Computed values

crystal; symmetry; case; method; remark; result
wurtzite GaN with 33.3% In on the cation sublattice; -; Ga32In16N48 SQS (one configuration), (0001) film strained biaxially by -3%, homogeneous +P to -P or reverse switching through the layered hexagonal structure; r²SCAN+rVV10; -; "volume per cation site (at the transition state) 26.68 Å³; c/a ratio (at the transition state) 1.886; calculated band gap (at the transition state) 1.14 eV"
an isolated pair of neutral Zr and Nb atoms; -; lowest electronic state found, classical scattering by the repulsive part of the potential, by centre-of-mass energy; scalar-relativistic MP2; "not checked against measurements; far from CCSD(T), as second order isn't enough"; "momentum-transfer cross section (at 100 eV) 4.57 Å²; momentum-transfer cross section (at 300 eV) 3.03 Å²; momentum-transfer cross section (at 1000 eV) 1.70 Å²"
4H-SiC; P63mc; N on C's site next to interstitial N, 4H polytype, charge 0, Cs symmetry, local vibrational mode: the 2nd highest of 5; r2SCAN meta-GGA; -; "harmonic wavenumber 1076 cm-1; harmonic wavenumber (¹⁵N in place of ¹⁴N at both of the defect's N) 1049 cm-1"
gas-phase ion-pair formation e⁻ + HfH(NMe2)3 → HfH(NMe2)2⁺ + NMe2⁻ + e⁻; -; -; ωB97M-V//ωB97X-D3(BJ); not checked against measurements; thermochemical threshold energy at 0 K 9.57 eV
baddeleyite-type hafnium oxide; -; tungsten on the hafnium site, total magnetic moment 2 μB for q = -2 and 1 μB for q = -3, metastable configuration at q = -3; r2SCAN meta-GGA; "one charge is never the lowest (negative U); the same atoms are lower as another defect; one charge would lose its carrier to a band; from an extrapolated curve; such values missed their lab check"; relaxation energy (charge -3, from the geometry of charge -2) 1.01 eV
isolated neutral He–Kr atom pair; -; lowest-energy state found, with respect to the isolated atoms; scalar-relativistic ωB97M-V; the same calculation in r2SCAN missed its lab check on noble gases' repulsion below 80 eV; "interaction energy (1.3 Å apart) 10.20 eV; interaction energy (1.4 Å apart) 7.447 eV; interaction energy (1.5 Å apart) 5.392 eV; interaction energy (1.6 Å apart) 3.876 eV; interaction energy (1.8 Å apart) 1.960 eV; interaction energy (2 Å apart) 0.964 eV"
amorphous gallium zinc oxide with an atomic Ga:Zn ratio of 1:2; -; "Zn atom (bonded to 4 O; 3.15 Å from the defect) at interstitial H (charge +1; as a hydroxyl; nearest metals Zn at 2.5 Å, Zn at 2.5 Å, Zn at 2.7 Å, Zn at 2.9 Å and Zn at 3.2 Å)"; r2SCAN meta-GGA; "such values missed their lab check; a learned potential made the glass; includes a lasting rearrangement of the glass"; "quadrupole coupling C_Q of ⁶⁷Zn -12.9 MHz; field-gradient asymmetry η 0.51"
alpha-silicon nitride; -; zirconium on the silicon site, Wyckoff position 6c, coordinated by 4 N at an average distance of 1.74 Å; DD-RSH-CAM; this charge state isn't settled; "distance from the Zr atom to its nearest neighbour, N (charge -3) 2.06 Å; displacement of the Zr atom from the lattice site (charge -3) 0.32 Å; distance from the Zr atom to its nearest neighbour, N (charge -4) 2.10 Å; displacement of the Zr atom from the lattice site (charge -4) 0.56 Å"
gas-phase reaction SeCl2 + H2O → SeCl(OH) + HCl; -; -; transition-state theory on ωB97M(2)//PBE0-D3(BJ); "not checked against measurements; the barrier from the reactants' complex may be much higher"; "log10 of the rate per molecule in s⁻¹ under 100 Pa of the co-reactant (200 °C) -7.3; log10 of the rate per molecule in s⁻¹ under 100 Pa of the co-reactant (300 °C) -5.6; log10 of the rate per molecule in s⁻¹ under 100 Pa of the co-reactant (400 °C) -4.4"
low-density amorphous InGaZnO4 (mass density 5.24 g/cm³) containing an H_i defect; -; 168-atom model no. 2, EF = E_CBM, chemical potential from ½H2; HSE06 hybrid DFT; "a learned potential made the glass; not checked against measurements; the trap may ionise in a larger cell"; formation energy at the most stable site (charge -1, as a hydroxyl beside two trapped electrons) 0.07 eV
ruthenium aluminide; Pm-3m; fluorine interstitial; RPBE; not checked against measurements; "formation energy relative to that of F's most stable site (extreme Ru-rich limit, where a native defect costs no energy) 0.92 eV; formation energy relative to that of F's most stable site (extreme Al-rich limit, where a native defect costs no energy) 1.96 eV; formation energy relative to that of F's most stable site (chemical potentials midway between their two extremes) 1.44 eV"
monoclinic HfO2(001) sandwiched between TaN(001) electrodes; -; mean line of the regular O atoms 3 to 5.5 Å from the metal in the monoclinic HfO2(001) in a stack; PBEsol on r²SCAN geometries; "one small model of the interface; the stack has a lower, rebuilt form"; standard deviation over atoms of the initial-state O 1s shift 0.31 eV